LAK on r2SCAN geometries run on gallium zinc oxide (amorphous, 1 Ga per 2 Zn), Zn atom (bonded to 4 O; 2.44 Å from the defect) at interstitial H (charge +1; as a hydroxyl; nearest metals Zn at 2.4 Å, Zn at 2.5 Å, Ga at 2.6 Å, Zn at 2.7 Å and Ga at 3.4 Å) (remark: such values missed their lab check; a learned potential made the glass; includes a lasting rearrangement of the glass) finished: ⁶⁷Zn C_Q = -5.2 MHz
HSE06 run on beta-silicon nitride, aluminum at the silicon position paired with boron at the silicon position (Al(Si)–B(Si)), charge -1, spin 1/2, about Cs symmetry finished: summed spin population Σρ(Al) = 0.00 electrons, summed spin population Σρ(B) = -0.01 electrons, summed spin population Σρ(N) = 1.00 electrons, summed spin population Σρ(Si) = 0.01 electrons
rev-vdW-DF2 run on pristine (10-10) surface of wurtzite ZnO, ordered monolayer of the phosphonic acid C11H23O3P (R-PO(OH)2 → RPO3H* + H*, R = undec-10-enyl, H* on a surface anion) (remark: this kind of calculation missed its lab check; at one density or more, a proton has passed between the heads, so the equation gives their average form; at one density or more, protons moved, so the layer isn't quite the equation's product) finished: surface density that minimises the energy per adsorbed molecule (2.39, 2.98 and 3.98 compared) = 2.98 molecules/nm²
RPBE//rev-vdW-DF2 run on CH3 adsorbed on Al-terminated RuAl(100) precovered with 6.5 CH3 per nm², 1.07 nm² cell (remark: the same calculation in rev-vdW-DF2 missed its lab check on clean surfaces; the layer rearranges into a higher form than its reference, and a lower one may exist) finished: Ead (negative = bound) = -1.17 eV, ΔΔE_ads vs. clean surface (positive = weaker binding) = 0.86 eV
transition-state theory on RPBE with r2SCAN+rVV10's prefactor run on a single Pd adatom on bare NiSi(010), in the setting Pnma, whose b is the shortest axis (remark: the same calculation in r2SCAN+rVV10 missed its lab check on barriers; probably depends on the cell's size; the thin slab distorts; the surface is metastable, as it has a lower form) finished: hopping rate per path in the easiest direction at 25 °C = 230000 s⁻¹, hopping rate per path in the easiest direction at 100 °C = 6.4e+06 s⁻¹, hopping rate per path in the easiest direction at 250 °C = 2.8e+08 s⁻¹, hopping rate per path in the easiest direction at 400 °C = 2.3e+09 s⁻¹
r²SCAN run on C-doped cubic BN (F-43m) with 6.25% of the N sites substituted (5.3×10²¹ cm⁻³), periodic array of neutral dopants, at the undoped r2SCAN lattice (remark: not checked against measurements) finished: mean stress-free linear lattice strain = 0.321 %, ratio of linear lattice strain to dopant concentration, ε/N = 0.60 Å^3, computed lattice-strain component of ΔEg upon doping = -0.013 eV
r2SCAN+rVV10 run on AlN:Ca,Hf (8.33 and 8.33 cat%, respectively), layered hexagonal structure with the layers fixed flat, clamped to the wurtzite phase's (0001) plane at +3% biaxial strain, one quasi-random Al40Ca4Hf4N48 cell (remark: not checked against measurements) finished: a-axis lattice constant = 3.299 Å, unit-cell edge c = 4.391 Å
HSE06//r2SCAN+rVV10 run on initially unpassivated GaN(10-10) with hydrogen adsorbed to an areal density of 2.0 atoms/nm², reaction H(g) → H(surface), 0.99 nm² cell (remark: not checked against measurements) finished: mean energy change of the reaction on going from zero to this coverage = -3.21 eV
r2SCAN ΔSCF on r2SCAN+rVV10 geometries run on bare TiN(100), surface N atom (bonded to 5 Ti, and to W of the adsorbate; level with the adsorbate-free surface's top heavy atom) beside reacted WCl6 (split into Cl4W (on N and Ti) and 2 × Cl (on Ti)), coverage 0.86 per nm² (remark: its lab check passed, but had no case like this; other products may be lower) finished: binding energy of the N 1s photoemission line (zero at the Fermi level, calibrated using one measured line) = 397.93 eV, binding energy offset of the nitrogen 1s photoemission peak from the substrate's own peak = 0.71 eV, initial-state component of the N 1s binding energy shift with respect to the substrate line = 0.68 eV, final-state (screening) contribution to the N 1s binding energy shift from the substrate line = 0.03 eV
DD-r2SCAN + one-dimensional multiphonon theory with HSE06 coupling run on corundum (alumina), cobalt at the aluminum position (Co(Al)), net spin 3 μB at charge -1 and 2 μB at charge -2 (remark: such values missed their lab check badly, and real capture can be far faster) finished: direct NMP electron capture cross section, 300 K, charge state -1 = 6.4e-19 cm²
r2SCAN molecular dynamics run on dimerized Si(100) (2×1) with a single Cl chemisorbed on every dimer atom, one impact of a neutral 25 eV F atom, incident along the normal, aimed at a point 0.1 Å from the highest Si atom, on a line that passes 0.75 Å from Cl 1.9 Å above the top and 0.10 Å from Si at the top, slab at 0 K (remark: one trajectory, not a mean) finished: F projectile depth at deepest penetration (from the topmost host atom, positive downward) = 0.59 Å, distance of closest approach between the projectile and any Cl atom = 1.18 Å, distance of closest approach between the projectile and any Si atom = 1.39 Å, maximum recoil energy of any Si target atom = 2.72 eV, maximum recoil energy of any Cl target atom = 10.18 eV
harmonic transition-state theory on rev-vdW-DF2 run on reaction Hf(N(CH3)2)(NH3)(Cp)* → Hf(N(CH3)2)(NH2)(Cp)* + H* on Hf/N-terminated HfN(100) (remark: this method missed its lab check on barriers; the barrier may be too low, as DFT didn't follow the whole path) finished: log10 of the rate constant of the forward reaction in s⁻¹ at 200 °C = 9.0, log10 of the rate constant of the forward reaction in s⁻¹ at 300 °C = 9.7, log10 of the rate constant of the forward reaction in s⁻¹ at 400 °C = 10.3, log10(k_rev/s⁻¹) at 300 °C, per site at unit coverages = -7.3
HSE06 run on bixbyite In2O3 (Ia-3), Y on In's site, on the In site with 6 O neighbours at a mean 2.19 Å, net spin 1 μB at charge +1 and 0 μB at charge 0 (remark: the host itself traps this carrier about as well) finished: (+/0) charge transition level above the VBM = 0.17 eV, (+/0) charge transition level below the CBM = 2.44 eV
r²SCAN run on indium gallium oxide (amorphous, 1 In per 2 Ga), O atom (bonded to 2 In and 1 Ga; 3.12 Å from the defect) at an O vacancy (charge +2; the missing O was bonded to 2 In and 1 Ga; nearest metals Ga at 2.1 Å, In at 2.2 Å, In at 2.4 Å, Ga at 2.9 Å and Ga at 3.4 Å) (remark: such values missed their lab check; a learned potential made the glass) finished: ¹⁷O quadrupolar coupling constant C_Q = 4.08 MHz, asymmetry parameter of the nuclear quadrupole interaction = 0.34
rev-vdW-DF2 run on Ru(PF3)5 adsorbed on Ru(0001) precovered with 5.7 NH per nm², 1.59 nm² cell finished: longest Ru-P bond length in the adsorbate = 2.26 Å, longest F-P bond length in the adsorbate = 1.59 Å
LDA run on wurtzite-type GaN with lithium substituted on 8.33% and phosphorus on 8.33% of the cation sites, stress-free, one quasi-random Ga40Li4P4N48 cell, lowest unconstrained path found for polarization reversal in 48 formula units (remark: not checked against measurements) finished: energy barrier to polarisation reversal, ΔEb = 78.1 meV per formula unit
HISS run on O_i near the SiO2/Si0.75Ge0.25(001) interface, Si0.75Ge0.25 strained to Si, 1.9 Å into the amorphous SiO2 from interface 1, bonded to 1 Ge + 2 Si at charge +1, bonded to 2 Si at charge -2 (remark: one site in one model; its depth differs with its charge; the same calculation in HSE06 missed its lab check) finished: effective correlation energy U_eff at charge state 0 = 4.11 eV
r²SCAN run on orthorhombic strontium bismuth tantalate (Cmc21), arsenic at the oxygen position (As(O)), on the 8b site with 1 Ta neighbours at a mean 1.89 Å finished: r_min(As–Ta), charge state q = -1 = 2.47 Å, magnitude of the As displacement from its lattice site for defect charge -1 = 0.65 Å
HSE06 on r2SCAN geometries run on I-substituted CdTe (F-43m, 3.12% I occupancy on the Te site, 4.5×10²⁰ cm⁻³), periodic array of neutral dopants, at the undoped r2SCAN+rVV10 lattice, no spin-orbit coupling (remark: this method missed its lab check; the sampled k-points may miss some valleys) finished: height of the Fermi level above the valence band top = 2.548 eV, optical band gap widening = 1.111 eV, optical effective mass of the conduction electrons = 0.341 m₀, bare plasma energy = 1.35 eV
HSE06 ΔSCF on r2SCAN+rVV10 geometries run on hydroxylated anatase TiO2(001), with 4.7 terminal OH per nm², O atom (in C6H15O3Ti; bonded to C and Ti; one of 2 alike) of the adsorbed product of the step O-H* + Ti(OEt)4 → O-Ti(OEt)3* + EtOH, coverage 0.78 per nm² (remark: not checked against measurements; the real surface's full reconstruction is left out; the product may have lower forms) finished: core-level O 1s binding-energy shift (relative to O bonded to C and Ti in gaseous Ti(OEt)4) = 0.20 eV
transition-state theory on PBEsol with r2SCAN+rVV10's prefactor run on a single W adatom on Cu(111) with Pt in a quarter of its top layer (remark: not checked against measurements; the adatom is metastable, as it's lower once it enters or rearranges the surface; the added element's arrangement is assumed) finished: hopping rate per path in the easiest direction at 25 °C = 8.8e+09 s⁻¹, hopping rate per path in the easiest direction at 100 °C = 2.5e+10 s⁻¹
LAK on r2SCAN geometries run on O-substituted AlP (F-43m, 1.56% O occupancy on the P site, 3.8×10²⁰ cm⁻³), periodic array of neutral dopants, at the undoped r2SCAN lattice, site symmetry 3m, no spin-orbit coupling (remark: not checked against measurements) finished: magnetic moment per dopant atom = 1 Bohr magnetons, μ(O) = 0.07 Bohr magnetons, magnetic moment on the neighbours of O = 0.19 Bohr magnetons
LAK on r2SCAN geometries run on amorphous In-Ga-Zn oxide (In:Ga:Zn = 1:1:2), O atom (bonded to 1 In and 2 Zn; to 2 In and 2 Zn without the defect; 2.26 Å from the defect) at an O vacancy (charge +2; the missing O was bonded to 1 Ga and 3 Zn; nearest metals Zn at 1.7 Å, Zn at 2.4 Å, Ga at 2.4 Å, Zn at 3.0 Å and Ga at 3.3 Å) (remark: such values missed their lab check; a learned potential made the glass; includes a lasting rearrangement of the glass) finished: ¹⁷O quadrupolar coupling constant C_Q = 2.78 MHz
r²SCAN run on amorphous In-Zn oxide (In:Zn = 1:5), 13 O atoms (those within 4 Å of the defect) at an O vacancy holding one H (charge +1; as H on metal; the missing O was bonded to 2 In and 2 Zn; nearest metals Zn at 2.0 Å, Zn at 2.0 Å, In at 2.2 Å, In at 2.9 Å and Zn at 3.2 Å) (remark: not checked against measurements; a learned potential made the glass; without the cell's charged background, about 0.2 eV higher per unit of positive charge) finished: mean O 1s binding energy shift in the initial-state approximation, relative to the same atoms without the defect = 0.13 eV